DFT results

RPBE ΔSCF on r²SCAN+rVV10 geometries predicts that a Cl atom (bonded to Ti of the surface) of the adsorbed product of the step TiCl4 → TiCl3* + Cl* on bare TiN(100) (coverage 0.86 per nm²) (remark: not checked against measurements; not fully relaxed in its magnetic state; the product may have lower forms) has a BE(Cl 2p3/2) + Φ(adsorbate-free surface) − BE(Cl 2p3/2, Cl bonded to Ti in TiCl4 gas) of -5.27 eV. HSE06 ΔSCF on r²SCAN+rVV10 geometries gives a Cl atom (in AlCl2; bonded to Al, and to Hf of the surface; accepting an H bond from O) of the adsorbed product of the step O-H* + AlCl3 → O-AlCl2* + HCl on hydroxylated (001) face of monoclinic-phase HfO2 bearing 7.6 bridging OH groups per square nanometer (coverage 0.95 per nm²) (remark: not checked against measurements; the product may have lower forms) a Cl 2p3/2 BE shift (reference: Cl attached to Al in AlCl3 vapor) of -2.65 eV. HSE06 ΔSCF on r²SCAN+rVV10 geometries predicts that a Cl atom (bonded to Mo) of intact adsorbed MoCl5 on amorphous Al2O3 with a surface OH density of 7.2 nm⁻² (coverage 0.90 per nm²) (remark: not checked against measurements; one small patch, and a learned potential made the glass; the surface is metastable, as it has a lower form; less sure, as electrons probably drifted into a level that the hole pulls down) has a Cl 2p3/2 BE shift (reference: Cl attached to H in HCl vapor) of -2.90 eV. r²SCAN ΔSCF on r²SCAN+rVV10 geometries predicts that a Cl atom (bonded to Ga; accepting 2 H bonds from O) of intact adsorbed GaMe2Cl on α-cristobalite SiO2(101) with 4.9 single silanols per nm² (coverage 0.61 per nm²) (remark: not checked against measurements) has a core-level Cl 2p3/2 binding-energy shift (relative to Cl bonded to Ga in gaseous GaMe2Cl) of -0.55 eV, an initial-state part of the Cl 2p3/2 shift (relative to Cl bonded to Ga in gaseous GaMe2Cl) of 0.22 eV and a final-state (screening) part of the Cl 2p3/2 shift (relative to Cl bonded to Ga in gaseous GaMe2Cl) of -0.77 eV.